* BaCuGa in P63/mmc, spin-orbit: if heavy: DFT (r2SCAN) electrical resistivity of a square nanowire 8 nm wide at 300 K (r2SCAN, with any SOC correction) 48.9 μΩ cm
* Sc2TiN2 in Immm: DFT (r2SCAN) electrical resistivity of a square nanowire 8 nm wide at 300 K (r2SCAN, with any SOC correction) 30.4 μΩ cm, Drude relaxation time at 300 K (r2SCAN, with any spin-orbit correction) 10.4 fs, phonon-limited electrical resistivity at 77 K from the Ziman formula 1.72 μΩ cm, r2SCAN plasma energy including any spin-orbit correction 3.97 eV, temperature coefficient of the phonon-limited resistivity at 300 K (r2SCAN, with any spin-orbit correction) 0.465 % per K, r2SCAN electrical resistivity anisotropy ratio (max/min, including any SOC correction) 3.75
* La₈Ge₅S in I4̄, #82: DFT (r2SCAN) electrical resistivity of a square nanowire 8 nm wide at 300 K (r2SCAN, with any SOC correction) 348.1 μΩ cm, Drude scattering time τ at 300 K 4.56 fs, phonon contribution to the resistivity at 77 K from Ziman's formula with the r2SCAN functional and any spin-orbit coupling (SOC) correction 72.64 μΩ cm, r2SCAN plasma frequency 1.75 eV, temperature coefficient of the phonon-limited resistivity at 300 K (r2SCAN, with any spin-orbit correction) 0.344 % per K, r2SCAN electrical resistivity anisotropy ratio (max/min, including any SOC correction) 1.37